First-principles data

We ran r2SCAN with the gap of HSE06, with independent particles on hexagonal CsCdP in P63/mmc (gap: HSE06, wavelength: 2000, height: 310) and found that its maximum principal index of refraction at λ = 2000 nm is 3.13.